First-principles data

| formula | space group | theory | result |
|---|---|---|---|
| PbVO3Cl | Pnma | r²SCAN+rVV10 | electron effective mass m* (in-plane) 2.6 m₀; n-type DOS effective mass 7.3 m₀; conduction-band effective DOS at room temperature 5e+20 cm⁻³; energy distance from the lowest conduction band to the next 0.00 eV; effective mass of a hole (m*h) 2.9 m₀; hole effective mass parallel to the layers 2.8 m₀ |
| As2SO6 | P21212 | r²SCAN+rVV10 | electron effective mass m* (in-plane) 1.9 m₀; n-type DOS effective mass 2.9 m₀; conduction-band effective DOS at room temperature 1.2e+20 cm⁻³; energy distance from the lowest conduction band to the next 0.00 eV; effective mass of a hole (m*h) 1.8 m₀; hole effective mass parallel to the layers 2.4 m₀ |
| SnGeS2 | P21/m | r²SCAN+rVV10 | electron effective mass m* (in-plane) 0.37 m₀; n-type DOS effective mass 0.83 m₀; conduction-band effective DOS at room temperature 1.9e+19 cm⁻³; energy distance from the lowest conduction band to the next 0.48 eV; effective mass of a hole (m*h) 0.64 m₀; hole effective mass parallel to the layers 0.59 m₀ |
| GeNTe | C2/m | r²SCAN+rVV10 | electron effective mass m* (in-plane) 0.082 m₀; n-type DOS effective mass 1.4 m₀; conduction-band effective DOS at room temperature 4e+19 cm⁻³; energy distance from the lowest conduction band to the next 0.00 eV; effective mass of a hole (m*h) 0.068 m₀; hole effective mass parallel to the layers 0.045 m₀ |
| LiFeBr3 | Ama2 | r²SCAN+U+rVV10 | electron effective mass m* (in-plane) 2.3 m₀; n-type DOS effective mass 3.0 m₀; conduction-band effective DOS at room temperature 1.3e+20 cm⁻³; E(next same-spin CB) − E(lowest CB) 0.15 eV; effective mass of a hole (m*h) 5.8 m₀; hole effective mass parallel to the layers 5.1 m₀ |
| CoMoPoO6 | P21212 | r²SCAN+U+rVV10 | electron effective mass m* (in-plane) 1.1 m₀; n-type DOS effective mass 2.4 m₀; conduction-band effective DOS at room temperature 9.2e+19 cm⁻³; E(next same-spin CB) − E(lowest CB) 0.00 eV; effective mass of a hole (m*h) 4.2 m₀; hole effective mass parallel to the layers 3.0 m₀ |
| C14H13AgBF4N5 | P-1 | r²SCAN+rVV10 | electron effective mass m* (in-plane) 9.8 m₀; n-type DOS effective mass 9.4 m₀; conduction-band effective DOS at room temperature 7.2e+20 cm⁻³; energy distance from the lowest conduction band to the next 0.04 eV; effective mass of a hole (m*h) 22 m₀; hole effective mass parallel to the layers 16 m₀ |
| RhS2O6F2 | P-1 | r²SCAN+rVV10 | electron effective mass m* (in-plane) 13 m₀; n-type DOS effective mass 9.7 m₀; conduction-band effective DOS at room temperature 7.6e+20 cm⁻³; E(next same-spin CB) − E(lowest CB) 0.58 eV; effective mass of a hole (m*h) 7.8 m₀; hole effective mass parallel to the layers 5.3 m₀ |
| TlNCl | Immm | r²SCAN+rVV10 | electron effective mass m* (in-plane) 1.3 m₀; n-type DOS effective mass 3.2 m₀; conduction-band effective DOS at room temperature 1.5e+20 cm⁻³; energy distance from the lowest conduction band to the next 0.16 eV; effective mass of a hole (m*h) 1.1 m₀; hole effective mass parallel to the layers 0.77 m₀ |
| Pt2SeS3 | C2/m | r²SCAN+rVV10 | electron effective mass m* (in-plane) 0.48 m₀; n-type DOS effective mass 1.8 m₀; conduction-band effective DOS at room temperature 6.1e+19 cm⁻³; energy distance from the lowest conduction band to the next 0.27 eV; effective mass of a hole (m*h) 1.4 m₀; hole effective mass parallel to the layers 1.2 m₀ |
| CaMnCl6 | C2 | r²SCAN+U+rVV10 | electron effective mass m* (in-plane) 2.8 m₀; n-type DOS effective mass 1.7 m₀; conduction-band effective DOS at room temperature 5.3e+19 cm⁻³; E(next same-spin CB) − E(lowest CB) 0.21 eV; energy of the opposite-spin conduction band minimum above the CBM 1.89 eV; effective mass of a hole (m*h) 3.8 m₀ |
| KLaI4 | P2/m | r²SCAN+rVV10 | electron effective mass m* (in-plane) 2.3 m₀; n-type DOS effective mass 2.7 m₀; conduction-band effective DOS at room temperature 1.1e+20 cm⁻³; energy distance from the lowest conduction band to the next 0.22 eV; effective mass of a hole (m*h) 1.5 m₀; hole effective mass parallel to the layers 2.9 m₀ |
| RbUH2Br8 | P-1 | r²SCAN+rVV10 | electron effective mass m* (in-plane) 18 m₀; n-type DOS effective mass 7.6 m₀; conduction-band effective DOS at room temperature 5.3e+20 cm⁻³; E(next same-spin CB) − E(lowest CB) 0.00 eV; energy of the opposite-spin conduction band minimum above the CBM 0.39 eV; mdh* 20 m₀ |
| HgCrCl2 | C2/m | r²SCAN+U+rVV10 | electron effective mass m* (in-plane) 12 m₀; n-type DOS effective mass 11 m₀; conduction-band effective DOS at room temperature 9.7e+20 cm⁻³; E(next same-spin CB) − E(lowest CB) 0.00 eV; effective mass of a hole (m*h) 1.0 m₀; hole effective mass parallel to the layers 0.71 m₀ |
| C4H5LiO2 | C2/c | r²SCAN+rVV10 | electron effective mass m* (in-plane) 8.9 m₀; n-type DOS effective mass 12 m₀; conduction-band effective DOS at room temperature 9.9e+20 cm⁻³; energy distance from the lowest conduction band to the next 0.00 eV; effective mass of a hole (m*h) 2.6 m₀; hole effective mass parallel to the layers 3.5 m₀ |
| DyI3 | C2/m | r²SCAN+rVV10 | electron effective mass m* (in-plane) 0.72 m₀; n-type DOS effective mass 1.0 m₀; conduction-band effective DOS at room temperature 2.6e+19 cm⁻³; energy distance from the lowest conduction band to the next 0.22 eV; effective mass of a hole (m*h) 1.3 m₀; hole effective mass parallel to the layers 2.3 m₀ |
| InGaSeS2 | Cmc21 | r²SCAN+rVV10 | electron effective mass m* (in-plane) 0.22 m₀; n-type DOS effective mass 0.21 m₀; conduction-band effective DOS at room temperature 2.4e+18 cm⁻³; energy distance from the lowest conduction band to the next 0.60 eV; effective mass of a hole (m*h) 1.0 m₀; hole effective mass parallel to the layers 1.4 m₀ |
| BiAsN | Cm | r²SCAN+rVV10 | electron effective mass m* (in-plane) 0.21 m₀; n-type DOS effective mass 1.5 m₀; conduction-band effective DOS at room temperature 4.6e+19 cm⁻³; energy distance from the lowest conduction band to the next 0.70 eV; effective mass of a hole (m*h) 0.64 m₀; hole effective mass parallel to the layers 0.43 m₀ |
| InSb2S4F | C2/m | r²SCAN+rVV10 | electron effective mass m* (in-plane) 0.49 m₀; n-type DOS effective mass 0.60 m₀; conduction-band effective DOS at room temperature 1.2e+19 cm⁻³; energy distance from the lowest conduction band to the next 0.29 eV; effective mass of a hole (m*h) 1.5 m₀; hole effective mass parallel to the layers 1.2 m₀ |
| CuCoCl3 | C2/m | r²SCAN+U+rVV10 | electron effective mass m* (in-plane) 9.1 m₀; n-type DOS effective mass 8.6 m₀; conduction-band effective DOS at room temperature 6.3e+20 cm⁻³; E(next same-spin CB) − E(lowest CB) 0.00 eV; effective mass of a hole (m*h) 3.4 m₀; hole effective mass parallel to the layers 2.3 m₀ |
| CaAl2(NH2)8 | Pc | r²SCAN+rVV10 | electron effective mass m* (in-plane) 0.48 m₀; n-type DOS effective mass 0.48 m₀; conduction-band effective DOS at room temperature 8.4e+18 cm⁻³; energy distance from the lowest conduction band to the next 0.89 eV; effective mass of a hole (m*h) 3.9 m₀; hole effective mass parallel to the layers 2.7 m₀ |
| KHICl | Pm | r²SCAN+rVV10 | electron effective mass m* (in-plane) 0.48 m₀; n-type DOS effective mass 0.44 m₀; conduction-band effective DOS at room temperature 7.2e+18 cm⁻³; energy distance from the lowest conduction band to the next 1.06 eV; effective mass of a hole (m*h) 1.6 m₀; hole effective mass parallel to the layers 1.1 m₀ |
| CeSe2S | P21/m | r²SCAN+rVV10 | electron effective mass m* (in-plane) 11 m₀; n-type DOS effective mass 20 m₀; conduction-band effective DOS at room temperature 2.3e+21 cm⁻³; energy distance from the lowest conduction band to the next 0.00 eV; effective mass of a hole (m*h) 3.2 m₀; hole effective mass parallel to the layers 2.4 m₀ |
| YbSnI4 | P2/m | r²SCAN+rVV10 | electron effective mass m* (in-plane) 0.41 m₀; n-type DOS effective mass 1.3 m₀; conduction-band effective DOS at room temperature 3.9e+19 cm⁻³; energy distance from the lowest conduction band to the next 0.35 eV; hole effective mass parallel to the layers 36 m₀; mdh* 35 m₀ |